First-principles data

r²SCAN+rVV10 run on NbSe6Sn3Ta2 (P6_3, No. 173) finished: V/N = 23.0 Å3/atom
r2SCAN run on Ge2Rh2Sm (I4/mmm, No. 139) finished: V/N = 17.8 Å3/atom